First-principles data

When yttrium replacing niobium in ilmenite-type LiNbO3 (1 in every 8 substituted) is calculated with PBEsol, the substitution energy is 2.82 eV.
When Se substituting for As (next to 3 Al and 1 In) in In5Al3As2Sb6 [Pm] (1 in 4) is calculated with PET-MAD-S 1.6 (machine-learned potential), the substitution energy is -0.18 eV.
We ran LDA on iron replacing nickel (next to 1 Co, 1 Ge, 7 Ni and 4 Si) in CoNi7Si2Ge2 [No. 6] (1 in every 14 substituted) (remark: doubtful: it includes the strain energy of another functional's geometry) and found that its substitution energy is 0.52 eV.
We ran PET-MAD-S 1.6 (machine-learned potential) on niobium replacing copper in rhombohedral perovskite LaCuO3 (1 in every 8 substituted) and found that its substitution energy is -7.53 eV.
When antimony replacing tin (5-fold site) in SrRh2Sn2 [No. 67] (1 in every 12 substituted) is calculated with N12 (remark: doubtful: it includes the strain energy of another functional's geometry), the substitution energy is -0.29 eV.
We ran r2SCAN+D3(BJ) on tin replacing silicon in wurtzite-stannite Cu2HgSiS4 (1 in every 4 substituted) (remark: doubtful: it includes the strain energy of another functional's geometry) and found that its substitution energy is 1.13 eV.
When Bi substituting for Sn (next to 3 S and 3 Se) in NbSn4S8Se2 [P-3m1] (1 in 16) is calculated with r2SCAN+D3(BJ), the substitution energy is 1.40 eV.
When lead replacing tin in Hf2SnGeO8 [No. 35] (1 in every 4 substituted) is calculated with PBEsol, the substitution energy is 2.74 eV.